Ba₂ZrS₂Te₂ [I4/mmm, no. 139], neutral Te self-interstitial (Teᵢ), 35-atom cell, from the pure elements by PET-OMat-S (machine-learned potential) → formation energy 1.3 eV
ordered W₀.₈₇₅Mo₀.₁₂₅ [Im-3m, no. 229], neutral Mo vacancy (VMo), 32-atom cell, W-rich by HSE06 hybrid DFT (remark: doubtful: it includes the strain energy of another functional's geometry) → formation energy 4.1 eV
NbGaF6 [R-3], neutral Ga vacancy, 32-atom cell, from the pure elements by SevenNet-l3i5 (machine-learned potential) (remark: doubtful) → formation energy 1.4 eV
B₅P₂As₂Sb [R3m, no. 160], neutral interstitial H (Hᵢ), 30-atom cell, from the pure elements by HSE06 hybrid DFT (remark: doubtful: it includes the strain energy of another functional's geometry) → formation energy 1.8 eV